Computed values

trigonal ZrSSe (P3m1, No. 156), neutral V<sub>S</sub> center (site 1 of 3), 36-atom host supercell; r2SCAN+rVV10 (remark: doubtful: the moment doesn't fit the electron count, so bands are partly filled on this k-mesh); total spin magnetic moment of the cell 1.777 μ_B; largest local magnetic moment (spin contribution) 0.191 μ_B
Ni2GeO4 (Fd-3m), neutral O vacancy, 28-atom cell; r2SCAN+rVV10; total spin magnetic moment of the cell 16 μ_B; largest local magnetic moment (spin contribution) 1.656 μ_B
Sc3C2F (P-3m1), neutral F vacancy, 24-atom cell; r2SCAN (remark: doubtful: two programs disagree under PBEsol); total spin magnetic moment of the cell 1 μ_B
rhombohedral Zn<sub>4</sub>CdS<sub>5</sub> (R3m, No. 160), N<sub>S</sub> center (site 2 of 5), with 20% nitrogen; LDA (remark: doubtful: the moment doesn't fit the electron count, so bands are partly filled on this k-mesh); total spin magnetic moment of the cell 0.848 μ_B; largest local magnetic moment (spin contribution) 0.723 μ_B
trigonal GaAlP<sub>2</sub> (P3m1, No. 156), neutral V<sub>Ga</sub> center (site 2 of 2), 32-atom host supercell; PBEsol (remark: doubtful: the moment doesn't fit the electron count, so bands are partly filled on this k-mesh); total spin magnetic moment of the cell 1.111 μ_B; largest local magnetic moment (spin contribution) 0.167 μ_B
cubic BaCl2 (Fm-3m), neutral Ba vacancy, 24-atom cell; PBE; total spin magnetic moment of the cell 2 μ_B; largest local magnetic moment (spin contribution) 0.088 μ_B
rhombohedral FeBiO<sub>3</sub>, Mn<sub>Fe</sub> center, 1 of 6 replaced; r2SCAN+rVV10; total spin magnetic moment of the cell 1 μ_B; largest local magnetic moment (spin contribution) 3.746 μ_B
trigonal GaIn<sub>3</sub>As<sub>2</sub>Sb<sub>2</sub> (P3m1, No. 156), Pb<sub>Ga</sub> center, 1 of 4 replaced; PBE+D3(BJ) (remark: doubtful: the moment doesn't fit the electron count, so bands are partly filled on this k-mesh); total spin magnetic moment of the cell 0.586 μ_B; largest local magnetic moment (spin contribution) 0.115 μ_B
tetragonal In<sub>2</sub>CuLiSe<sub>4</sub> (I-4, No. 82), Ti<sub>In</sub> center (site 1 of 2), with 25% titanium; PBEsol; total spin magnetic moment of the cell 0.958 μ_B; largest local magnetic moment (spin contribution) 0.629 μ_B
trigonal Mo<sub>2</sub>W<sub>2</sub>S<sub>5</sub>Se<sub>3</sub> (P3m1, No. 156), Sb<sub>Se</sub> center (site 2 of 3), with 16.7% antimony; r2SCAN+D3(BJ) (remark: doubtful: the moment doesn't fit the electron count, so bands are partly filled on this k-mesh); total spin magnetic moment of the cell 0.656 μ_B; largest local magnetic moment (spin contribution) 0.408 μ_B
CdCl<sub>2</sub>, Sb<sub>Cd</sub> center in a sheet, with 14.3% antimony; PBEsol; total spin magnetic moment of the cell 1 μ_B; largest local magnetic moment (spin contribution) 0.345 μ_B
triclinic Ga<sub>2</sub>Se<sub>2</sub>S (P1, No. 1), As<sub>Se</sub> center (site 1 of 4), with 8.33% arsenic; LDA (remark: doubtful); total spin magnetic moment of the cell 0.000 μ_B; largest local magnetic moment (spin contribution) 0.000 μ_B
trigonal GeSi<sub>5</sub> (P-3m1, No. 164), In<sub>Ge</sub> center, 1 of 8 replaced; PBEsol (remark: doubtful: the moment doesn't fit the electron count, so bands are partly filled on this k-mesh); total spin magnetic moment of the cell 0.556 μ_B; largest local magnetic moment (spin contribution) 0.042 μ_B
2H-WS2 (P63/mmc), Sb substituting for S, under +2.4% of biaxial strain in the (0001) plane, 1 in 16; HSE06 (remark: doubtful); total spin magnetic moment of the cell 0.500 μ_B; largest local magnetic moment (spin contribution) 0.090 μ_B
HfSSe (P3m1), Cl substituting for Se (site 1 of 4), 25% Cl; PBE+D3(BJ) (remark: doubtful); total spin magnetic moment of the cell 0.263 μ_B; largest local magnetic moment (spin contribution) 0.084 μ_B
tetragonal SbOBr (P4/nmm, No. 129), neutral V<sub>Sb</sub> center, 24-atom host supercell; r2SCAN+D3(BJ) (remark: doubtful); total spin magnetic moment of the cell 0.468 μ_B; largest local magnetic moment (spin contribution) 0.049 μ_B
CaMgFeH6 (F-43m), In substituting for Fe, 1 in 4; PW91 (remark: doubtful); total spin magnetic moment of the cell 0.407 μ_B; largest local magnetic moment (spin contribution) 0.096 μ_B
trigonal MoWS<sub>3</sub>Se (P3m1, No. 156), P<sub>S</sub> center (site 3 of 3), with 16.7% phosphorus; PBE+D3(BJ) (remark: doubtful); total spin magnetic moment of the cell 0.157 μ_B; largest local magnetic moment (spin contribution) 0.045 μ_B
AlSb (P3m1), neutral Al vacancy, under +1% of biaxial strain in the (0001) plane, 36-atom cell; SCAN (remark: doubtful: the moment doesn't fit the electron count, so bands are partly filled on this k-mesh); total spin magnetic moment of the cell 1.224 μ_B; largest local magnetic moment (spin contribution) 0.107 μ_B
InGaAs2 (R3m), neutral As vacancy (next to 1 Ga and 3 In), 32-atom cell; revPBE (remark: doubtful); total spin magnetic moment of the cell 0.203 μ_B; largest local magnetic moment (spin contribution) 0.032 μ_B
trigonal Cd<sub>3</sub>Se<sub>2</sub>Te (P3m1, No. 156), Sb<sub>Te</sub> center, 1 of 4 replaced; PBEsol (remark: doubtful: the moment doesn't fit the electron count, so bands are partly filled on this k-mesh); total spin magnetic moment of the cell 0.663 μ_B; largest local magnetic moment (spin contribution) 0.138 μ_B
rhombohedral HgPbS<sub>2</sub> (R3m, No. 160), Au<sub>Hg</sub> center, 1 of 7 replaced; r2SCAN+rVV10; total spin magnetic moment of the cell 1 μ_B; largest local magnetic moment (spin contribution) 0.196 μ_B
MgZnO2 (Pmn21), N substituting for O (next to 1 Mg and 3 Zn), under +1% of biaxial strain in the (001) plane ({100} on the underlying tetragonal axes), 12.5% N; PBEsol; total spin magnetic moment of the cell 1 μ_B; largest local magnetic moment (spin contribution) 0.417 μ_B
rhombohedral WSrBa<sub>2</sub>O<sub>6</sub> (R-3, No. 148), neutral W<sub>Ba</sub> center, 30-atom host supercell; LDA; total spin magnetic moment of the cell 2 μ_B; largest local magnetic moment (spin contribution) 0.779 μ_B